Task: estimate the HSE06@PBE result for beta-PtO$_2$ (-1.2% biaxial strain in the (001) plane).
Answer: calculated smallest direct gap 1.962 eV